Computed values

- intermetallic VSn2 (Fddd): BEEF-vdW density of states within about 0.4 eV of the Fermi level 0.741 states/eV per atom, energy relative to the P6422 structure -209.3 meV/atom
- C12H16Cl2AuN4O2 (P-1), at p = 8 GPa: r²SCAN+D3(BJ) (remark: doubtful: the average over energy may be far from the value at the Fermi level itself, and can even change the other way) density of states within about 0.4 eV of the Fermi level 0.071 states/eV per atom
- SbS (P-3m1), at the lattice parameters of BiS: r²SCAN+D3(BJ) density of states within about 0.4 eV of the Fermi level 0.114 states/eV per atom
- cobalt copper oxide (CoCuO4) (I4_1md), at p = 12 GPa: MS0 density of states within about 0.4 eV of the Fermi level 0.431 states/eV per atom, spin polarisation near the Fermi level -38.32 %, largest spin moment on one atom 0.669 μB
- niobium tin platinum telluride (NbSn2PtTe8) (P2/m): HSE06+D3(BJ) density of states within about 0.4 eV of the Fermi level 0.340 states/eV per atom
- VMo3SSe7 (Pm): rev-vdW-DF2 density of states within about 0.4 eV of the Fermi level 0.333 states/eV per atom
- CrNi2Al (P42/mmc): MGGAC density of states within about 0.4 eV of the Fermi level 0.511 states/eV per atom, spin polarisation near the Fermi level 11.02 %, largest spin moment on one atom 3.387 μB
- Nb2Re2STe7 (P3m1): rVV10 density of states within about 0.4 eV of the Fermi level 0.767 states/eV per atom, largest spin moment on one atom 0.299 μB